{"formula": "Cs2Rb2RhO4", "sg": "#8", "xc": "vdW-DF-cx", "net moment [μB/atom]": 0.33}
{"formula": "6R-tantalum disulfide", "sg": "#160", "case": "I dopant on a S site (IS) (site 1 of 4), doped with 25% iodine", "xc": "rVV10", "density of states within about 0.4 eV of the Fermi level [states/eV per atom]": 0.588}
{"formula": "antimony telluride (Sb2Te3)", "case": "2D sheet", "xc": "PBEsol", "electron affinity [eV]": 4.27}
{"formula": "WMo4S10", "sg": "#8", "case": "2D sheet, 1L nanosheet", "xc": "HSE06+D3(BJ)", "calculated smallest direct gap [eV]": 2.170, "experiment": "Mo0.8W0.2S2 (alloy, P63/mmc): optical gap 1.82 eV (monolayer, PL emission energy, photoluminescence)"}
{"formula": "Pd2Ge", "sg": "P31m", "case": "In substituting for Ge (site 1 of 2), 1 in 9", "xc": "PET-OMat-S (machine-learned potential)", "substitution energy [eV]": 0.75}
{"formula": "La2Pd3AuSb4", "sg": "C222", "xc": "SG4", "density of states within about 0.4 eV of the Fermi level [states/eV per atom]": 0.370}
{"formula": "YAuAgIn(110) surface", "sg": "#216", "case": "7.3 Å thick", "xc": "PBEsol", "work function [eV]": 3.89}
{"formula": "Al5P2Sb3", "sg": "#119", "xc": "SevenNet-l3i5 (machine-learned potential)", "volume [Å³/atom]": 26.3}
{"formula": "Hf2Fe7", "sg": "C2/m", "case": "neutral Hf vacancy, 36-atom cell, Hf-rich", "xc": "PBEsol", "defect formation energy [eV]": 4.46}
{"formula": "AuAl(100) surface", "sg": "#62", "case": "6.2 Å thick", "xc": "r²SCAN", "mean distance to the nearest neighbour [Å]": 2.538, "distance between the film's outermost nuclei [Å]": 4.904, "shortest distance between two atoms [Å]": 2.521}
{"formula": "Sr3Ca3As4P2", "sg": "P-62m", "case": "neutral Sr vacancy, 36-atom cell", "xc": "HLE16", "remark": "doubtful: the moment doesn't fit the electron count, so bands are partly filled on this k-mesh", "net spin moment of the cell [μB]": 1.493, "largest spin moment on one atom [μB]": 0.164}
{"formula": "gamma-TiAl", "sg": "P4/mmm", "case": "In substituting for Ti, 1 in 16", "xc": "HSE06", "remark": "doubtful: it includes the strain energy of another functional's geometry", "substitution energy [eV]": 0.99}